Simulation summary

At the r2SCAN level, Hf at an Ru site in a-Ru₃₇Ta₃₇N₂₆ (site average) (remark: not checked against measurements; a learned potential made the glass; some hops end in hardly any well; only 1 site gave a value; sites were chosen for an easy hop of the host's atom) shows a ΔE‡ for the hop into a neighboring Ru vacancy of 0.43 eV.